Computed values

Calculations on a v_Al center in AlAu (space group P21/m) (the 2e Al site whose nearest neighbor is Au at 2.59 Å, cell with β = 92°) with PBEsol + defect scattering theory (remark: not checked against measurements) yield a residual resistivity in the dilute limit (averaged over directions) of 10.9 μΩ cm per at.%. Calculations on off-center C on the Si site in Rh2Si (space group Pnma) with LAK + defect scattering theory (remark: not checked against measurements) yield a residual resistivity in the dilute limit (averaged over directions) of 40.2 μΩ cm per at.%.